Calculated properties

compound & space group & case & method & remark & result \\
\hline
gas-phase dissociative ionization e⁻ + Te(NHMe)(NEtMe) → Te(NHMe) + NEtMe⁺ (rearranged) + 2 e⁻ & - & - & CCSD(T)//ωB97X-D3(BJ) & not checked against measurements & thermochemical threshold energy at 0 K 7.10 eV \\
HfO$_{2}$($\bar{1}$11) (monoclinic, hydroxylated, terminal OH 2.3/nm², bridging OH 2.3/nm²) & - & band of the Hf-O stretch of O bonded to two Hf and Ru (mixed with the skeletal bend at Hf bonded to six O; one mode per cell) at the reacting site after the step O-H* + Ru(EtCp)(dmpd) → O-Ru(EtCp)* + Hdmpd (dmpd = 2,4-dimethylpentadienyl), cell area 1.3 nm² & DFT (PBEsol) & the product may have lower forms & mean length of the stretching bonds 2.002 Å \\
the reaction AlCl* → Al* + Cl* on Al-terminated D023-ZrAl3(110) & - & - & harmonic transition-state theory on RPBE//rev-vdW-DF2 & - & log10 of the forward rate constant in s⁻¹ (200 °C) 8.5; log10 of the forward rate constant in s⁻¹ (300 °C) 9.1; log10 of the forward rate constant in s⁻¹ (400 °C) 9.6; log10 of the backward rate constant in s⁻¹ (300 °C, per site at unit coverages) 7.4; log10 of the reaction probability per collision from the gas (300 °C) 0.0 \\
MgZn$_{3}$Se$_{4}$ & P$\bar{4}$3m, No. 215 & cobalt substituting for magnesium, chemically ordered alloy & DFT (r2SCAN) & - & Bader charge of the Co atom (defect charge +1) 0.91 e; Bader charge of the Co atom (defect charge 0) 0.84 e; Bader charge of the Co atom (defect charge -1) 0.54 e \\
sapphire (alumina) & - & oxygen monovacancy next to carbon substituting for aluminum, M$_{tot}$ = 1 μ_B at q = 0, M$_{tot}$ = 2 μ_B at q = -1 & DD-r2SCAN & it has rearranged away from the named sites; one charge is never the lowest (negative U); the same atoms are lower as another defect; one vibration describes it poorly; such values missed their lab check & Huang Rhys factor (charge 0, from the geometry of charge -1) 22; effective phonon energy (charge 0, along the 0/-1 configuration coordinate) 94 meV; Huang Rhys factor (charge -1, from the geometry of charge 0) 68; effective phonon energy (charge -1, along the 0/-1 configuration coordinate) 58 meV \\
Si2H6 adsorbed on Si-terminated IrSi(011) (axes b < a < c) precovered with 8.9 Cl per nm² & - & 1.57 nm² cell & optB88-vdW//rev-vdW-DF2 & the same calculation in rev-vdW-DF2 missed its lab check on clean surfaces; an adsorbed state may be short-lived; it may split as it lands; it binds differently on the clean surface & change in adsorption energy from the clean surface (positive if weaker) 0.03 eV \\
amorphous In-Ga-Zn-O (In:Ga:Zn = 2:1:3) & - & Zn atom (bonded to 4 O; 3.58 Å from the defect) at interstitial H (charge +1; as a hydroxyl; nearest metals Zn at 2.4 Å, Zn at 2.5 Å, In at 2.5 Å, Ga at 2.7 Å and In at 2.7 Å) & LAK on r2SCAN geometries & such values missed their lab check; a learned potential made the glass; includes a lasting rearrangement of the glass & quadrupole coupling C_Q of ⁶⁷Zn 12.4 MHz \\
m-zirconia & - & yttrium substituting for zirconium next to carbon substituting for oxygen, charge +3, at a 3-fold site of O, C1 symmetry, local vibrational mode: the 3rd highest of 3 & RPBE at r2SCAN's lattice & its lab check passed, but had no case like this & harmonic wavenumber 838 cm-1 \\
α-cristobalite SiO$_{2}$(101) slab bearing 4.9 single silanols (≡Si-OH) per square nanometer of surface & - & band of the O-H stretch of weakly hydrogen-bonded OH bonded to Si (4 modes per cell) at the reacting site before the step O-MoOCl3* + H2O → O-MoOCl2(OH)* + HCl (earlier: MoOCl4 binds at O-H and loses Cl as HCl), cell area 1.6 nm² & r2SCAN+rVV10 & such values missed their lab check in r2SCAN+rVV10 & harmonic wavenumber (intensity-weighted mean) 3749 cm-1; harmonic wavenumber with D in place of H 2731 cm-1 \\
wurtzite Al$_{0.67}$Sc$_{0.33}$N(0001) thin-film capacitor with its top and bottom Pt(111) electrodes shorted together & - & 8 cation planes thick, ordered alloy with zigzag chains of the rarer cation, fcc Pt strained to fit the film, abrupt single-domain model, with Ru in place of the metal of the electrode's first plane at its top interface, at the top electrode & spin-polarized r2SCAN+rVV10 on geometries relaxed without spin & the same calculation in r2SCAN+rVV10 missed its lab check; an electrode reconstructed; includes any change in the interface's bonding & change in the electron barrier on polarization switching (pointing away from the electrode minus toward it) -0.25 eV \\
adsorbate-free bixbyite-structure In$_{2}$O$_{3}$(111) & - & band of the In-O stretch of O bonded to In and Mo (2 modes per cell) at the reacting site after the step MoO2Cl2 → MoO2Cl* + Cl*, cell area 1.8 nm² & DFT (PBEsol) & other bonds also changed, which the equation doesn't show; the product may have lower forms & mean length of the stretching bonds 2.284 Å \\
amorphous In-Ga-Zn-O (In:Ga:Zn = 2:3:1) & - & Ga atom (bonded to 6 O at 1.92 to 2.26 Å), pristine, quenched model 4 & HSE06 on r2SCAN geometries & such values missed their lab check; a learned potential made the glass; the sign means little, as η is near 1 & quadrupole coupling C_Q of ⁷¹Ga -11.9 MHz \\
4H-silicon carbide & - & silicon-on-carbon antisite next to aluminum substituting for silicon, lowest formation energy configuration for each q & hybrid DFT (HSE06) & not checked against measurements & relaxation volume (charge +1, Fermi level at the valence band top) 14.8 Å³; relaxation volume (charge +1, Fermi level at the conduction band bottom) 15.2 Å³; slope of the formation energy with tensile biaxial strain in the (001) plane (charge +1, Fermi level at the valence band top) -649 meV/%; slope of the formation energy with tensile strain under uniaxial stress along [100] (charge +1, Fermi level at the valence band top) -257 meV/% \\
bare AlN (10$\bar{1}$0) substrate & - & surface N atom (bonded to 3 Al, and to C of the adsorbate; level with the adsorbate-free surface's top heavy atom) beside intact adsorbed hexafluorobutadiene, surface coverage 1.08 nm⁻² & r2SCAN+rVV10 & at best metastable, as a reacted form is lower & shortest bond length N-Al 1.91 Å; longest bond length N-Al 1.97 Å; bond length N-C (to the adsorbate) 1.42 Å \\
GeSe glass & - & one He atom, static, min.-energy site, 1 cell, d(center–nearest atom) = 3.56 Å in pristine glass, min. contact d(He···Se) = 3.56 Å & r2SCAN+rVV10 & a learned potential made the glass & Bader charge of He -0.02 e; largest displacement of an atom of the glass 0.01 Å; strain energy of the glass 0.00 eV \\
AlP (F-43m) at 6.25% C occupancy of the P site (1.5×10²¹ C atoms per cm³) & - & periodic neutral impurities, r2SCAN lattice of the undoped host & DFT (r2SCAN) & the same calculation in HSE06 missed its lab check & change from spin-orbit coupling in the optical effective mass (undoped host with as many holes in rigid bands) 3 % \\